Simulation summary

Formula & Symmetry & Case & Functional & Remark & Result \\
\hline
Al3 Au1 Ca3 Ge2 & P31m & neutral aluminum vacancy (VAl), 27-atom cell & r²SCAN+SOC & - & density of states within about 0.4 eV of the Fermi level 0.253 states/eV per atom \\
Fr1 K2 Nb1 O4 (100) & I$\bar{4}$2m & 9.7 Å film & PBEsol & - & electron affinity 2.5 eV \\
La1 Ru1 Sn1 & C2/m & neutral ruthenium vacancy (VRu), 36-atom cell & rev-vdW-DF2 & - & density of states within about 0.4 eV of the Fermi level 0.547 states/eV per atom \\
Ta7Nb & I4/mmm & - & r2SCAN & - & density of states within about 0.4 eV of the Fermi level 1.292 states/eV per atom \\
As5 La1 & P2$_{1}$/m & substitutional phosphorus impurity at the arsenic site (PAs) (5-fold site), 1 in 30 & r2SCAN & - & lattice constant a 4.900 Å; lattice constant b 10.40 Å; lattice constant c 6.013 Å; mean distance from the doped site to its 2 nearest neighbours 2.341 Å; change in volume per atom -0.358 % \\
Ir1 La1 P1 Rh1 Sn1 & P4/nmm & - & HSE12 & - & density of states within about 0.4 eV of the Fermi level 0.286 states/eV per atom \\
Fe1 In1 Pd6 & P4/mmm & substitutional ruthenium impurity at the iron site (RuFe), 1 in 4 & r2SCAN & - & density of states within about 0.4 eV of the Fermi level 0.646 states/eV per atom; spin polarisation near the Fermi level -19.21 %; net spin moment of the cell 17.11 μB; largest spin moment on one atom 3.616 μB \\
Ag2CdSiS3Se & Cm & I substituting for Se, 1 in 4 & HSE06 & - & computed widest gap near the Fermi level 1.592 eV; computed gap between filled and empty levels 0.000 eV \\
Mg2 Pb5 Se7 & P$\bar{1}$ & substitutional gold impurity at the magnesium site (AuMg), 1 in 4 & PBEsol & - & substitution energy 3.0 eV \\
Ca1 Ga4 V2 (101) & I4/mmm & 4.0 Å film & PET-OMAD-S (machine-learned potential) & - & surface energy 1.4 J/m2 \\
Al2 Ca2 Ga1 (010) & C2/m & 6.7 Å film & LDA & - & work function 3.5 eV \\
Sr2Ga6Al7Si & P1 & middle pair & HSE12s & - & density of states within about 0.4 eV of the Fermi level 0.233 states/eV per atom \\
CoPt2Ni4 & P-1 & - & PBEsol & - & density of states within about 0.4 eV of the Fermi level 1.374 states/eV per atom; spin polarisation near the Fermi level -58.79 %; largest spin moment on one atom 1.850 μB \\
Co6 Ni6 Pd1 Pt3 & Fmm2 & - & PET-OMat-S (machine-learned potential) & - & shear modulus (Hill average) 95.02 GPa; Young's modulus (Hill average) 241.9 GPa; highest zone-centre vibration of the computed cell 259.6 cm⁻¹; energy of mixing from Co3Pt2Ni3 and Co3Pd2Ni3 in the Pmmm structure -1.742 meV/atom; Poisson's ratio (Hill average) 0.273; longitudinal speed of sound in a polycrystal 5.045 km/s \\
Pt2 Sn2 Zn3 & P6$_{3}$/mmc & substitutional silver impurity at the zinc site (AgZn) (9-fold site), 1 in 18 & HSE06 & doubtful: it includes the strain energy of another functional's geometry & substitution energy 0.9 eV \\
Ag3 Cu1 Pt6 W2 & I4mm & - & PBEsol & - & formation energy -0.1 eV/atom \\
B1 Ga1 P2 & Pmc2$_{1}$ & neutral native gallium interstitial ($\mathrm{Ga_{i}}$), 32-atom cell, from the pure elements & MS1 & doubtful: it includes the strain energy of another functional's geometry & formation energy 4.0 eV \\
MnRuCoGa & F-43m & - & PBEsol & - & lowest optical phonon at the zone centre (negative if imaginary) 201.2 cm⁻¹ \\
Bi1 Ca2 O6 Sc1 & P2$_{1}$/c & substitutional tin impurity at the bismuth site (SnBi), 1 in 4 & PBEsol & - & substitution energy -0.7 eV \\
Mo2 S5 Se3 V2 & P1 & - & rVV10 & - & density of states within about 0.4 eV of the Fermi level 0.607 states/eV per atom \\
Br6 K2 Os1 (110) & C2/m & 5.9 Å film & mBEEF & - & ionization energy 5.8 eV \\
Mo1 Ta3 (010) & P2$_{1}$/m & 4.6 Å film & PET-OMAD-S (machine-learned potential) & - & surface energy 2.7 J/m2 \\
Mg2 Pb1 S3 (11$\bar{2}$0) & P$\bar{3}$m1 & 9.5 Å film & r²SCAN+D3(BJ) & - & ionization energy 4.7 eV \\
In2 Sb1 Ti5 & I4/mmm & - & PET-OMAD-S (machine-learned potential) & - & lowest optical phonon at the zone centre (negative if imaginary) 97.54 cm⁻¹ \\
Ga4 Hf1 V2 & I4/mmm & neutral vanadium-on-hafnium antisite defect, 28-atom cell, from the pure elements & MACE-MPA-0 (machine-learned potential) & - & formation energy 1.4 eV \\
In1 Pd4 Sr1 & F$\bar{4}$3m & - & LDA & - & density of states within about 0.4 eV of the Fermi level 0.454 states/eV per atom \\
Al1 Cr1 La3 S7 & P6$_{3}$ & neutral native sulfur interstitial ($\mathrm{S_{i}}$), 24-atom cell & r²SCANh & doubtful & computed widest gap near the Fermi level 1.390 eV \\
Sn2PtS5Se & - & neutral S vacancy (site 3 of 5) in a sheet, 27-atom cell & HSE06 & doubtful & ionization energy 6.1 eV \\
Hf3 Zn2 (110) & P4/mmm & 4.6 Å film & r²SCAN+SOC & - & work function 4.2 eV \\
Ag2HgSiSe4 & I-42m & (100) surface, 11.7 Å film & PET-MAD-S 1.6 (machine-learned potential) & - & surface energy 0.4 J/m2 \\
Ge2 Si1 Sn3 & I$\bar{4}$m2 & - & PET-OMat-S (machine-learned potential) & - & formation energy 0.1 eV/atom \\
Cs2 Hg2 K1 Rb1 Te2 & P4$_{2}$22 & - & WC & - & computed band gap 1.7 eV \\